{"formula": "first intermediate in the aqueous cleavage of the W-N bond of WO2(OH)-NHWO2OH (a cluster model of the oxidised surface of a nitride of W) by HO2⁻ (keeping its O-O bond)", "case": "3 further explicit waters, etchant at 1 mol/L, a path on which the metal first binds the new group; at this point: with the bond whole and a new group other than water on the metal", "xc": "B3LYP-D4/C-PCM", "d(W–N) for the bond to the leaving group [Å]": 2.066}
{"formula": "gas-phase proton-transfer reaction W(NH₂)F₅ + NH₃ → W(NH₂)₂F₄ + HF", "xc": "ωB97X-D3(BJ)", "r(W–N) for the bond formed in the first product [Å]": 1.93, "W-N Mayer BO (bond formed, product 1)": 1.34, "first product's Hirshfeld charge on tungsten [e]": 0.86, "d(H–F) of the new bond in the second product [Å]": 0.93, "BO_Mayer(H–F) of the new bond in product 2": 0.97}